Calculated properties

Compound & Symmetry & Functional & B0 [GPa] \\
\hline
cubic GaPtGe & F-43m & HSE06 hybrid DFT & 131 \\
tetragonal Ga4Pt3Sr & P4/mmm & HSE06 hybrid DFT & 99 \\
orthorhombic Al5Ge & Cmmm & PET-MAD-S 1.6 (machine-learned potential) & 79 \\
rhombohedral Zr2CO & R-3m & MACE-MPA-0 (machine-learned potential) & 224 \\